He trapped at a vacancy of Al in NiAl (space group Pm-3m) (He next to 7 Al and 7 Ni, one Ni atom moved from its own site to a site of Al) was studied in r2SCAN, where its He vibrational energy ħω (lowest of three modes, frozen host lattice) equals 59 meV, its He vibrational energy ħω (middle of three modes, frozen host lattice) equals 62 meV and its highest vibrational mode energy ħω of He (host atoms fixed) equals 62 meV.

Within r2SCAN, a He interstitial (He_i) in orthorhombic IrSi (space group Pnma, No. 62) (ground-state configuration, He adjacent to 4 Si and 5 Ir) is found to have a He vibrational energy ħω (lowest of three modes, frozen host lattice) of 80 meV, a He vibrational energy ħω (middle of three modes, frozen host lattice) of 95 meV and a highest vibrational mode energy ħω of He (host atoms fixed) of 104 meV.